Simulation summary

Compound  Space group  Theory  Result
PdAu  Pmma  r2SCAN meta-GGA  unscreened plasma energy of free electrons 5.50 eV; least unscreened plasma energy over polarisations 4.98 eV; lowest plasmon 23.01 eV; plasmonic quality −ε1/ε2 at 633 nm 0.32; sunlight absorbed by an opaque piece 37 %; daylight through a 10 nm film 28 %
ScPt5Sb  P4/mmm  r2SCAN meta-GGA  unscreened plasma energy of free electrons 2.52 eV; least unscreened plasma energy over polarisations 2.23 eV; lowest plasmon 11.98 eV; sunlight absorbed by an opaque piece 38 %; daylight through a 10 nm film 10 %; width of hyperbolic range 0.00 eV
Sr<sub>6</sub>Sn<sub>2</sub>NS  Fm-3m  r2SCAN+rVV10  unscreened plasma energy of free electrons 2.22 eV; lowest plasmon 5.44 eV; sunlight absorbed by an opaque piece 70 %; daylight through a 10 nm film 46 %; mean interband ε2 from 800 to 2500 nm 2.7
NdHg  Pm-3m  r2SCAN meta-GGA  unscreened plasma energy of free electrons 4.65 eV; lowest plasmon 12.02 eV; plasmonic quality −ε1/ε2 at 633 nm 0.16; sunlight absorbed by an opaque piece 41 %; daylight through a 10 nm film 28 %; mean interband ε2 from 800 to 2500 nm 29